First-principles data

CaHf(BO3)2 (R-3) / DFT-r2SCAN / r2SCAN gap without the coupling 5.71 eV
Ra3ThS7 (Imm2) / DFT-r2SCAN / r2SCAN gap without the coupling 2.13 eV
C10H4Cl8N2Zn (P42nm) / DFT-r2SCAN / r2SCAN gap without the coupling 3.56 eV
SrSnTe2 (P4/mmm) / DFT-r2SCAN / r2SCAN gap without the coupling 0.58 eV
LiZrCoSn (F-43m) / DFT-r2SCAN / r2SCAN gap without the coupling 1.13 eV
NaCu2AsS4 (I-42m) / DFT-r2SCAN / r2SCAN gap without the coupling 1.03 eV
SrSbS2F (P-1) / DFT-r2SCAN / r2SCAN gap without the coupling 1.63 eV
Ba2ZrO4 (Pbam) / DFT-r2SCAN / r2SCAN gap without the coupling 3.50 eV
HgHfSe2 (R3m) / DFT-r2SCAN / r2SCAN gap without the coupling 0.63 eV
Cs2HfO3 (Cmcm) / DFT-r2SCAN / r2SCAN gap without the coupling 4.56 eV
RbK2PbCl5 (Immm) / DFT-r2SCAN / r2SCAN gap without the coupling 3.57 eV
C12H32CaO19 (C2) / DFT-r2SCAN / r2SCAN gap without the coupling 5.20 eV
Sc3SnS6 (R-3) / DFT-r2SCAN / r2SCAN gap without the coupling 0.40 eV
C13H18N4S (P-1) / DFT-r2SCAN / r2SCAN gap without the coupling 3.76 eV
C15H11ClO (P-1) / DFT-r2SCAN / r2SCAN gap without the coupling 2.33 eV
RbBrF2 (P63/mmc) / DFT-r2SCAN / r2SCAN gap without the coupling 3.41 eV